Computed values

Crystal; Symmetry; System; Functional; RPBE adsorption energy of H [eV]; RPBE adsorption energy of Cl [eV]; Difference in energy of adsorption (H minus Cl) at the GGA-RPBE level [eV]
ZrCu2P2; P-3m1; (10-11) surface; RPBE; 0.75; -0.92; 1.66